Computed values

Si2H6 adsorbed on the NiSi (010) facet terminated by nickel and silicon (b axis shortest, c axis longest); rev-vdW-DF2; adsorption zero-point energy difference, adsorbed minus free state: 0 eV; total net Bader charge summed over the adsorbate atoms: -0.05 e; ΔΦ (after minus before adsorption) at one adsorbate per 1.16 nm²: -0.18 eV; highest unscaled harmonic adsorbate frequency ω_max: 2151 cm-1
O2 adsorbed on Al/Ir-terminated IrAl(110); rev-vdW-DF2 (remark: some starts fell apart, so it may be short-lived); adsorption zero-point energy difference, adsorbed minus free state: 0.04 eV; total net Bader charge summed over the adsorbate atoms: -1.21 e; ΔΦ (after minus before adsorption) at one adsorbate per 1.02 nm²: 0.36 eV; highest unscaled harmonic adsorbate frequency ω_max: 726 cm-1
surface fragment Al(Me-amd)Cl2 on the Al/Ni-terminated (110) face of NiAl, Me-amd: N,N'-dimethylacetamidinate; rev-vdW-DF2; adsorption zero-point energy difference, adsorbed minus free state: 0.03 eV; total net Bader charge summed over the adsorbate atoms: -0.31 e; ΔΦ (after minus before adsorption) at one adsorbate per 0.94 nm²: -0.84 eV; highest unscaled harmonic adsorbate frequency ω_max: 3070 cm-1
H2 adsorbed on Al-terminated Al3Ta(110); rev-vdW-DF2; adsorption zero-point energy difference, adsorbed minus free state: 0.03 eV; total net Bader charge summed over the adsorbate atoms: -0.02 e; ΔΦ (after minus before adsorption) at one adsorbate per 1.4 nm²: -0.01 eV; highest unscaled harmonic adsorbate frequency ω_max: 4256 cm-1
Al(CH3)ClF adsorbed on the (110) facet of Al3Ti with Al as the terminating layer; rev-vdW-DF2; adsorption zero-point energy difference, adsorbed minus free state: 0 eV; total net Bader charge summed over the adsorbate atoms: -1.04 e; ΔΦ (after minus before adsorption) at one adsorbate per 1.4 nm²: 0.27 eV; highest unscaled harmonic adsorbate frequency ω_max: 2997 cm-1
MoI4 adsorbed on Si-terminated t-MoSi2(112); rev-vdW-DF2 (remark: some starts fell apart, so it may be short-lived); adsorption zero-point energy difference, adsorbed minus free state: 0.01 eV; total net Bader charge summed over the adsorbate atoms: -0.69 e; ΔΦ (after minus before adsorption) at one adsorbate per 1.24 nm²: 0.20 eV; highest unscaled harmonic adsorbate frequency ω_max: 199 cm-1
Al(CH3)F2 adsorbed on the Mo (110) facet; rev-vdW-DF2 (remark: some starts fell apart, so it may be short-lived); adsorption zero-point energy difference, adsorbed minus free state: 0.01 eV; total net Bader charge summed over the adsorbate atoms: -0.36 e; ΔΦ (after minus before adsorption) at one adsorbate per 1.12 nm²: 0.02 eV; highest unscaled harmonic adsorbate frequency ω_max: 3026 cm-1
adsorbed SiBr3I on Si-terminated C54-TiSi2(111); rev-vdW-DF2; adsorption zero-point energy difference, adsorbed minus free state: 0.01 eV; total net Bader charge summed over the adsorbate atoms: -0.09 e; ΔΦ (after minus before adsorption) at one adsorbate per 1.36 nm²: -0.15 eV; highest unscaled harmonic adsorbate frequency ω_max: 455 cm-1
SiF4 adsorbed on Si-terminated t-WSi2(112); rev-vdW-DF2; adsorption zero-point energy difference, adsorbed minus free state: 0.02 eV; total net Bader charge summed over the adsorbate atoms: -0.05 e; ΔΦ (after minus before adsorption) at one adsorbate per 1.24 nm²: -0.02 eV; highest unscaled harmonic adsorbate frequency ω_max: 983 cm-1
CH3Cl on CsCl-type RuSi(110) terminated by both Ru and Si; rev-vdW-DF2; adsorption zero-point energy difference, adsorbed minus free state: 0.03 eV; total net Bader charge summed over the adsorbate atoms: 0.04 e; ΔΦ (after minus before adsorption) at one adsorbate per 0.97 nm²: -0.81 eV; highest unscaled harmonic adsorbate frequency ω_max: 3086 cm-1
cyclo[CH2CH2CH2CH2CH2]* on Al/Co-terminated CoAl(110); rev-vdW-DF2; adsorption zero-point energy difference, adsorbed minus free state: -0.05 eV; total net Bader charge summed over the adsorbate atoms: -0.04 e; ΔΦ (after minus before adsorption) at one adsorbate per 0.91 nm²: -0.66 eV; highest unscaled harmonic adsorbate frequency ω_max: 2995 cm-1
Si2Cl6 adsorbed on Si-terminated ZrSi2(021) (axes c < a < b); rev-vdW-DF2; adsorption zero-point energy difference, adsorbed minus free state: 0.02 eV; total net Bader charge summed over the adsorbate atoms: -0.11 e; ΔΦ (after minus before adsorption) at one adsorbate per 0.92 nm²: -0.13 eV; highest unscaled harmonic adsorbate frequency ω_max: 581 cm-1
CH3C(CH2)OH adsorbed on the (111) facet of CoSi2 with Si as the terminating layer; rev-vdW-DF2; adsorption zero-point energy difference, adsorbed minus free state: 0.01 eV; total net Bader charge summed over the adsorbate atoms: 0.00 e; ΔΦ (after minus before adsorption) at one adsorbate per 1.12 nm²: -0.91 eV; highest unscaled harmonic adsorbate frequency ω_max: 3090 cm-1
SiBr3CH3/TiSi(210) adsorption system (Si-terminated surface, crystal axes chosen so that b < c < a); rev-vdW-DF2; adsorption zero-point energy difference, adsorbed minus free state: 0 eV; total net Bader charge summed over the adsorbate atoms: -0.09 e; ΔΦ (after minus before adsorption) at one adsorbate per 0.97 nm²: -0.57 eV; highest unscaled harmonic adsorbate frequency ω_max: 3031 cm-1
Al(N(CH3)2)2F adsorbed on Al/Rh-terminated RhAl(110); rev-vdW-DF2; adsorption zero-point energy difference, adsorbed minus free state: 0.05 eV; total net Bader charge summed over the adsorbate atoms: -0.29 e; ΔΦ (after minus before adsorption) at one adsorbate per 1.01 nm²: -0.55 eV; highest unscaled harmonic adsorbate frequency ω_max: 2992 cm-1
HI adsorbed on the Al/Sc-terminated Al3Sc(111) surface; rev-vdW-DF2; adsorption zero-point energy difference, adsorbed minus free state: 0.02 eV; total net Bader charge summed over the adsorbate atoms: -0.10 e; ΔΦ (after minus before adsorption) at one adsorbate per 1.16 nm²: -0.27 eV; highest unscaled harmonic adsorbate frequency ω_max: 1930 cm-1
Si2H6 adsorbed on the (110) facet of Mo3Si with Si as the terminating layer; rev-vdW-DF2 (remark: an adsorbate has partly split); adsorption zero-point energy difference, adsorbed minus free state: 0.02 eV; total net Bader charge summed over the adsorbate atoms: -0.54 e; ΔΦ (after minus before adsorption) at one adsorbate per 1.35 nm²: 0.00 eV; highest unscaled harmonic adsorbate frequency ω_max: 2114 cm-1
CH3Br adsorbed on Si-terminated NbSi2(10-12); rev-vdW-DF2; adsorption zero-point energy difference, adsorbed minus free state: 0.02 eV; total net Bader charge summed over the adsorbate atoms: 0.00 e; ΔΦ (after minus before adsorption) at one adsorbate per 1.53 nm²: -0.52 eV; highest unscaled harmonic adsorbate frequency ω_max: 3102 cm-1
BH2Br adsorbed on the W (110) facet; rev-vdW-DF2; adsorption zero-point energy difference, adsorbed minus free state: 0.03 eV; total net Bader charge summed over the adsorbate atoms: -0.77 e; ΔΦ (after minus before adsorption) at one adsorbate per 1.14 nm²: -0.23 eV; highest unscaled harmonic adsorbate frequency ω_max: 1985 cm-1
SiH(CH3)3 adsorbed on the Ru (0001) facet; rev-vdW-DF2; adsorption zero-point energy difference, adsorbed minus free state: -0.02 eV; total net Bader charge summed over the adsorbate atoms: 0.01 e; ΔΦ (after minus before adsorption) at one adsorbate per 1.02 nm²: -0.47 eV; highest unscaled harmonic adsorbate frequency ω_max: 3041 cm-1
CH3NH2/ε-TaN(10-11) (N-terminated surface); rev-vdW-DF2; adsorption zero-point energy difference, adsorbed minus free state: 0.09 eV; total net Bader charge summed over the adsorbate atoms: 0.06 e; ΔΦ (after minus before adsorption) at one adsorbate per 1.12 nm²: -0.84 eV; highest unscaled harmonic adsorbate frequency ω_max: 3386 cm-1
CH3N(CH3)CH2C(CH3)O adsorbed on Ni-terminated δ-Ni2Si(100) (axes b < a < c); rev-vdW-DF2; adsorption zero-point energy difference, adsorbed minus free state: 0.08 eV; total net Bader charge summed over the adsorbate atoms: -0.23 e; ΔΦ (after minus before adsorption) at one adsorbate per 1.05 nm²: -0.98 eV; highest unscaled harmonic adsorbate frequency ω_max: 3081 cm-1
adsorbed Al(C2H5)F2 on the Al-terminated γ-TiAl(110) surface; rev-vdW-DF2; adsorption zero-point energy difference, adsorbed minus free state: 0 eV; total net Bader charge summed over the adsorbate atoms: -1.03 e; ΔΦ (after minus before adsorption) at one adsorbate per 1.37 nm²: 0.19 eV; highest unscaled harmonic adsorbate frequency ω_max: 2963 cm-1
Co(Me-amd)2 adsorbed on Co/Si-terminated CoSi(100), Me-amd: N,N'-dimethylacetamidinate; rev-vdW-DF2; adsorption zero-point energy difference, adsorbed minus free state: 0.13 eV; total net Bader charge summed over the adsorbate atoms: -0.97 e; ΔΦ (after minus before adsorption) at one adsorbate per 1.56 nm²: -1.42 eV; highest unscaled harmonic adsorbate frequency ω_max: 3068 cm-1
CH4 adsorbate on Si-terminated RhSi(011) with the MnP structure (lattice axes b < a < c); rev-vdW-DF2; adsorption zero-point energy difference, adsorbed minus free state: 0.02 eV; total net Bader charge summed over the adsorbate atoms: -0.03 e; ΔΦ (after minus before adsorption) at one adsorbate per 1.58 nm²: -0.03 eV; highest unscaled harmonic adsorbate frequency ω_max: 3050 cm-1
CF4 adsorbed on the Rh (111) facet; rev-vdW-DF2; adsorption zero-point energy difference, adsorbed minus free state: 0.02 eV; total net Bader charge summed over the adsorbate atoms: -0.04 e; ΔΦ (after minus before adsorption) at one adsorbate per 1.01 nm²: -0.09 eV; highest unscaled harmonic adsorbate frequency ω_max: 1189 cm-1
CO2 adsorbed on the (10-12) facet of TaSi2 with Si as the terminating layer; rev-vdW-DF2 (remark: the surface itself rearranges; some starts fell apart, so it may be short-lived); adsorption zero-point energy difference, adsorbed minus free state: 0 eV; total net Bader charge summed over the adsorbate atoms: -1.59 e; ΔΦ (after minus before adsorption) at one adsorbate per 1.53 nm²: 0.10 eV; highest unscaled harmonic adsorbate frequency ω_max: 1248 cm-1
SiI(CH3)3 adsorbed on the Cu (111) facet; rev-vdW-DF2; adsorption zero-point energy difference, adsorbed minus free state: 0 eV; total net Bader charge summed over the adsorbate atoms: 0.09 e; ΔΦ (after minus before adsorption) at one adsorbate per 0.9 nm²: -1.30 eV; highest unscaled harmonic adsorbate frequency ω_max: 3034 cm-1
atomic Br adsorbed on Hf/N-terminated HfN(100); rev-vdW-DF2 (remark: the program warned about an electronic state); adsorption zero-point energy difference, adsorbed minus free state: 0.02 eV; total net Bader charge summed over the adsorbate atoms: -0.70 e; ΔΦ (after minus before adsorption) at one adsorbate per 1.03 nm²: 0.80 eV; highest unscaled harmonic adsorbate frequency ω_max: 161 cm-1
cyclo[CH2CH2CH2CH2CH2CH2CHCH] on Si-terminated IrSi(011) (axes b < a < c); rev-vdW-DF2; adsorption zero-point energy difference, adsorbed minus free state: 0.01 eV; total net Bader charge summed over the adsorbate atoms: -0.67 e; ΔΦ (after minus before adsorption) at one adsorbate per 1.57 nm²: -0.36 eV; highest unscaled harmonic adsorbate frequency ω_max: 2971 cm-1
N2H4 adsorbed on Ir(211); rev-vdW-DF2; adsorption zero-point energy difference, adsorbed minus free state: 0.09 eV; total net Bader charge summed over the adsorbate atoms: 0.29 e; ΔΦ (after minus before adsorption) at one adsorbate per 1.09 nm²: -1.60 eV; highest unscaled harmonic adsorbate frequency ω_max: 3404 cm-1